Compound, Symmetry, Case, Theory, Remark, Result
NaAlS2, "P-3m1, no. 164", -, PBEsol+D3(BJ), -, formation energy -1.4 eV per atom
SnTeS4, "P2/m, no. 10", applied [100]–[010] shear of +4.5%, N12, -, electron effective mass m* 0.51 m0
C3H9ClSi, P21/m, -, HSE06+D3, doubtful, mh* (harmonic average over directions) 2.151 m0
ordered Zn0.5Cd0.5Te, "P-4m2, no. 115", uniaxial strain ε = +1.5% along [110], HSE06 hybrid DFT, -, computed lowest direct bandgap 1.721 eV
Cr6WSi, "Pm-3, no. 200", -, SevenNet-0 (machine-learned potential), -, mean atomic volume 12 Å3/atom
Ta4B3P, "R-3m, no. 166", lattice parameters set to Ta4C3P values, HSE06 hybrid DFT, -, density of states within about 0.2 eV of the Fermi energy 0.257 states/eV per atom
ordered Hf0.75Ti0.25S2, -, two-dimensional crystal, HSE06 hybrid DFT, -, computed band-gap energy 1.6 eV
BaAu5Zn, "I-4m2, no. 119", -, DFT (PBEsol), doubtful: two programs disagree under PBEsol, refractive index at 193 nm 1.171
tetragonal CsO2, "I4/mmm, no. 139", -, r2SCAN meta-GGA, -, Fermi-surface average of vF 0.929 10⁵ m/s
C6H6N2O2Te, "P-1, no. 2", "+2% biaxial strain parallel to (001), zero out-of-plane strain", r2SCAN+D3(BJ), -, electron effective mass m* 2.10 m0
Ca2Ni3CuSnSi, "P3m1, no. 156", -, HSE06 hybrid DFT, -, mean atomic volume 19 Å3/atom
Cs2NaLi2Br5, "P1, no. 1", -, r2SCAN meta-GGA, -, electron effective mass m* 0.39 m0